Computed values

At the r²SCAN ΔSCF on r²SCAN+rVV10 geometries level, a Ru atom (bonded to 5 C, and to 2 Cu of the surface) of intact adsorbed tricarbonyl(1,3-cyclohexadiene)ruthenium on pristine Cu(111) (areal coverage of 1.14 per square nanometer) (remark: not checked against measurements; partly dissociated, with a bond stretched by over 18%; at best metastable, as a reacted form is lower; less sure for a transition metal in a compound) shows a core-level Ru 3d5/2 binding-energy shift (relative to Ru bonded to 7 C in gaseous Ru(chd)(CO)3, after adding the adsorbate-free surface's work function) of -2.23 eV, an initial-state part of the Ru 3d5/2 shift (relative to Ru bonded to 7 C in gaseous Ru(chd)(CO)3, after adding the adsorbate-free surface's work function) of 0.22 eV and a final-state (screening) part of the Ru 3d5/2 shift (relative to Ru bonded to 7 C in gaseous Ru(chd)(CO)3, after adding the adsorbate-free surface's work function) of -2.45 eV.